{"compound": "low quartz (silica)", "system": "complex of a C-on-O substitution and the Cu interstitial, spin-polarized, total moment 1 μB at charge state -2 and 0 μB at charge state -3, not the lowest-energy structure but a metastable one at charge state -2", "method": "DFT (r2SCAN)", "remark": "one charge is never the lowest (negative U); an unsure charge correction", "mass-weighted lattice relaxation ΔQ between the -2 and -3 charge states [amu^½ Å]": 1.83, "max. atomic displacement, -2/-3 [Å]": 0.10}
{"compound": "4H-silicon carbide", "system": "complex of a Be-on-Si substitution and a Cl-on-C substitution, on the hexagonal site of C and the quasi-cubic site of Si, magnetic moment 0 μB at charge +1 and 1 μB at charge 0, metastable configuration at charge +1", "method": "HISS", "mass-weighted lattice relaxation ΔQ between the +1 and 0 charge states [amu^½ Å]": 1.54, "max. atomic displacement, +1/0 [Å]": 0.27}
{"compound": "m-hafnium oxide", "system": "complex of a Ti-on-Hf substitution and the O vacancy, on O bonded to 4 Hf at 2.20 Å on average, magnetization 1 μB per cell at charge -1 and 2 μB per cell at charge -2", "method": "hybrid DFT (HSE06)", "mass-weighted lattice relaxation ΔQ between the -1 and -2 charge states [amu^½ Å]": 1.66, "max. atomic displacement, -1/-2 [Å]": 0.15}
{"compound": "corundum (alumina)", "system": "complex of a Hf-on-Al substitution and the H interstitial, spin-polarized, total moment 1 μB at charge state -1 and 0 μB at charge state -2, not the lowest-energy structure but a metastable one at charge state -1", "method": "hybrid DFT (HSE06)", "mass-weighted lattice relaxation ΔQ between the -1 and -2 charge states [amu^½ Å]": 3.97, "max. atomic displacement, -1/-2 [Å]": 0.44}
{"compound": "diamond (carbon)", "system": "complex of a substitutional B impurity and the H interstitial, total magnetic moment 0 μB for q = 0 and 1 μB for q = -1", "method": "DD-r2SCAN", "remark": "the pair isn't bound at some charges", "mass-weighted lattice relaxation ΔQ between the 0 and -1 charge states [amu^½ Å]": 2.48, "max. atomic displacement, 0/-1 [Å]": 1.18}
{"compound": "diamond cubic silicon", "space_group": "Fd-3m, No. 227", "system": "complex of a substitutional Au impurity and the Cr interstitial, total magnetic moment 3 μB for q = 0 and 4 μB for q = -1", "method": "DD-r2SCAN", "mass-weighted lattice relaxation ΔQ between the 0 and -1 charge states [amu^½ Å]": 1.75, "max. atomic displacement, 0/-1 [Å]": 0.08}
{"compound": "beta-silicon nitride", "system": "complex of a Ti-on-Si substitution and the H interstitial, spin-polarized, total moment 1 μB at charge state 0 and 0 μB at charge state -1, not the lowest-energy structure but a metastable one at charge state 0", "method": "DD-r2SCAN", "mass-weighted lattice relaxation ΔQ between the 0 and -1 charge states [amu^½ Å]": 3.38, "max. atomic displacement, 0/-1 [Å]": 1.18}